First-principles data

PET-OMat-S (machine-learned potential) run on Cs2Ni3Se4 (space group Fmmm), neutral Ni interstitial, 36-atom cell, from the pure elements finished: formation energy = 1.7 eV
DFT (r2SCAN) run on TiNb2MoN4 (space group P3m1, trigonal), neutral molybdenum antisite on the niobium site (Mo_Nb) (site 2 of 2), 32-atom host supercell finished: mean outward displacement of first-shell atoms from the defect site = -0.013 Å, displacement d_max of the most displaced host atom = 0.018 Å